crystal; space group; case; theory; remark; substitution energy [eV]
Nb3S4; #176; niobium-site copper (CuNb), 1 in 12; AM05; doubtful: it includes the strain energy of another functional's geometry; 2.64
TiRh3; #221; titanium-site gallium (GaTi), 1 in 8; r²SCAN+SOC; doubtful: it includes the strain energy of another functional's geometry; 1.34
Y3Sc2In3N8; #8; scandium-site zirconium (ZrSc) (site 2 of 2), 1 in 4; r²SCAN+D3(BJ)-ATM; -; 0.31
Ge2SSe; #156; selenium-site arsenic (AsSe), 1 in 9; MACE-MPA-0 (machine-learned potential); doubtful: it includes the strain energy of another functional's geometry; 0.69
high-temperature BaSiO3; -; silicon-site vanadium, 1 in 8; HSE; -; 1.16
Ba3TiSn2O9; #164; tin-site lead (PbSn), 1 in 4; LDA; doubtful: it includes the strain energy of another functional's geometry; 2.94
SnGe3S2Te2; Pm; P substituting for S (5-fold site), 1 in 8; SevenNet-l3i5 (machine-learned potential); -; 0.74
Y3SbO7; #63; antimony-site bismuth (BiSb), 1 in 4; HSE; doubtful: it includes the strain energy of another functional's geometry; 3.02
Te4O9; R-3; Zr substituting for Te (6-fold site), 1 in 8; LDA; doubtful: it includes the strain energy of another functional's geometry; -4.16
In5AlP4As2; #6; phosphorus-site tellurium (TeP) (site 3 of 4), 1 in 16; PET-OMat-S+D3(BJ) (machine-learned potential); -; 0.10
G-phase Ti6Ni7Al16; -; aluminum-site germanium (GeAl) (12-fold site), 1 in 16; r²SCAN; -; 0.18
NiAl5; #140; aluminum-site tin (SnAl) (10-fold site), 1 in 40; PET-MAD-S 1.6 (machine-learned potential); -; 1.20
MgHf5Ir6; #12; iridium-site platinum (PtIr) (next to 6 Hf, 4 Ir and 2 Mg), 1 in 12; MACE-MPA-0 (machine-learned potential); -; -0.10
Ta3Mn; #123; tantalum-site zirconium (ZrTa) (13-fold site), 1 in 24; GGA-PBEsol; -; 0.42
In2SnTeO8; Cmmm; Al substituting for Sn, 1 in 4; HSE; doubtful: it includes the strain energy of another functional's geometry; -0.49
gamma-TiAl; #123; potassium substituting for titanium, site fraction 1/16; r²SCAN+SOC; -; 4.62
CdHgZnS3; #4; mercury-site indium (InHg), 1 in 6; SG4; doubtful: it includes the strain energy of another functional's geometry; 0.02
Ni2AgIn; #164; indium-site tin (SnIn) (6-fold site), 1 in 9; HSE; doubtful: it includes the strain energy of another functional's geometry; -0.52
CsCaInBr6; #149; cesium-site rubidium (RbCs), 1 in 6; r²SCAN; -; 0.18
YRuCu; C2/m; Ca substituting for Y, 1 in 12; r²SCAN+SOC; doubtful: it includes the strain energy of another functional's geometry; 0.66
Au7Bi; #225; bismuth-site antimony (SbBi), 1 in 4; PET-OMAD-S (machine-learned potential); -; -0.23
Ti2Ag; #139; silver-site bismuth (BiAg), 1 in 9; LDA; doubtful: it includes the strain energy of another functional's geometry; 0.11
Na2Ge3P3; #2; sodium-site magnesium (MgNa) (12-fold site), 1 in 8; GGA-PBEsol; -; 1.05
Au3CuSn4; #164; tin-site antimony (SbSn) (site 1 of 4), 1 in 24; HSE; -; 0.18
HfZr2SSe5; P3m1; Br substituting for Se (site 3 of 5), 1 in 20; r²SCAN+D3(BJ); -; 0.00
SrRu2BGe2; P4/mmm; Ba substituting for Sr, 1 in 4; PET-MAD-S 1.6 (machine-learned potential); -; 0.43
CuGaCl2I2; #1; chlorine-site bromine (BrCl) (site 1 of 2), 1 in 12; r²SCAN+D4; doubtful: it includes the strain energy of another functional's geometry; 0.28
Sr2GeTe4; #40; tellurium-site antimony (SbTe) (site 3 of 3), 1 in 16; PET-OMAD-S (machine-learned potential); -; 1.39
β-W-type Nb3In; -; indium-site palladium (PdIn), 1 in 8; GGA-PBEsol; doubtful; -0.61
Mg2AgGa8; #65; gallium-site tin (SnGa) (site 3 of 3), 1 in 24; r²SCAN+D3(BJ); doubtful: it includes the strain energy of another functional's geometry; 0.26
Au3Al2; Pnma; In substituting for Au (next to 6 Al and 4 Au), 1 in 24; BEEF-vdW; doubtful: it includes the strain energy of another functional's geometry; 1.28
Sc4C2Bi; R-3m; Cd substituting for Bi, 1 in 4; optB88-vdW; doubtful: it includes the strain energy of another functional's geometry; 0.49